AlCrLi4O6 [C2, #5] / r2SCAN+U / effective mass of holes at 2° to the a-axis: 2.3 mₑ / m_h* (2° from c*): 3.6 mₑ / hole effective mass along the b axis: 4.4 mₑ